Simulation summary

1. amorphous Ge6Se49Te45: r²SCAN+rVV10 (remark: a learned potential made the glass) harmonic lattice specific heat C_V at 100 K 0.194 kJ/(kg K), harmonic lattice specific heat C_V at 150 K 0.219 kJ/(kg K), harmonic lattice specific heat C_V at 200 K 0.231 kJ/(kg K), harmonic lattice specific heat C_V at 250 K 0.237 kJ/(kg K), harmonic lattice specific heat C_V at 300 K 0.240 kJ/(kg K), harmonic lattice specific heat C_V at 400 K 0.243 kJ/(kg K)
2. amorphous Sn77Zn23 oxide: r²SCAN+rVV10 (remark: a learned potential made the glass) harmonic lattice specific heat C_V at 100 K 0.167 kJ/(kg K), harmonic lattice specific heat C_V at 150 K 0.247 kJ/(kg K), harmonic lattice specific heat C_V at 200 K 0.310 kJ/(kg K), harmonic lattice specific heat C_V at 250 K 0.356 kJ/(kg K), harmonic lattice specific heat C_V at 300 K 0.391 kJ/(kg K), harmonic lattice specific heat C_V at 400 K 0.434 kJ/(kg K)
3. melt-quenched amorphous S₈₄As₁₆: r²SCAN+rVV10 (remark: a learned potential made the glass) harmonic lattice specific heat C_V at 500 K 0.610 kJ/(kg K), harmonic lattice specific heat C_V at 600 K 0.619 kJ/(kg K)
4. melt-quenched amorphous Se₄₈As₃₅In₁₇: r²SCAN+rVV10 (remark: a learned potential made the glass) harmonic lattice specific heat C_V at 500 K 0.293 kJ/(kg K), harmonic lattice specific heat C_V at 600 K 0.295 kJ/(kg K)